Calculated properties

1. interstitial C near the interface of SiO2 on 4H-SiC(1-100), 5.1 Å into the amorphous SiO2 from interface 2, bonded to 1 O + 1 Si at charge +2, bonded to 1 O + 2 Si at charge -2: HISS (remark: one site in one model; a metastable level in HSE06; includes a wider rearrangement of the stack; the defect moves or rebonds away from this site; not converged with the cell's size; the same calculation in HSE06 missed its lab check) thermodynamic transition level ε(+2/+1) relative to the 4H-SiC valence band maximum 1.21 eV